[LAK on r2SCAN geometries] amorphous 1:3:2 indium-gallium-zinc oxide, Ga atom (neighbours O at 1.83, 1.83 and 1.84 Å; H at 1.68 Å; nearest metal Ga at 2.93 Å; 1.68 Å from the defect) at an O vacancy holding one H (charge -1; as H on metal; the missing O was bonded to 1 In and 2 Ga; nearest metals Ga at 1.8 Å, Ga at 2.0 Å, Ga at 2.8 Å, In at 3.0 Å and Zn at 3.3 Å) (remark: such values missed their lab check; a learned potential made the glass; metals trap two of the electrons, and in HSE06 such forms are almost never as stable as charge +1; includes a lasting rearrangement of the glass): ⁷¹Ga quadrupole coupling C_Q (eQV_zz/h) = 14.6 MHz, quadrupole asymmetry parameter η = 0.66
[binary-encounter-Bethe (BEB) theory on Hartree-Fock orbitals with an ωB97M-V threshold] gaseous InMe2(CH2tBu), name: dimethyl(neopentyl)indium (remark: not checked against measurements): total cross section for ionization by electron impact at 10 eV = 0.317 Å², total cross section for ionization by electron impact at 12 eV = 0.984 Å², total cross section for ionization by electron impact at 15 eV = 2.93 Å², total cross section for ionization by electron impact at 20 eV = 8.19 Å², total cross section for ionization by electron impact at 30 eV = 15.7 Å², total cross section for ionization by electron impact at 50 eV = 22.1 Å²
[r2SCAN] a-InGaZnO₄ at a low density of 5.53 g/cm³, In atom (bonded to 6 O; to 5 O without the defect; 2.69 Å from the defect) at interstitial H (charge +1; as a hydroxyl; nearest metals Zn at 2.6 Å, In at 2.7 Å, In at 2.8 Å, Ga at 3.2 Å and Ga at 3.2 Å) (remark: such values missed their lab check, which had only other elements; a learned potential made the glass; includes a lasting rearrangement of the glass): ¹¹⁵In quadrupolar coupling constant C_Q = -327 MHz, quadrupole asymmetry parameter η = 0.17
[ωB97M-V//ωB97X-D3(BJ)] dissociative attachment of a free electron to BI₂ (gas phase, products BI⁻ and I) (remark: not checked against measurements): 0 K thermochemical threshold energy = 1.44 eV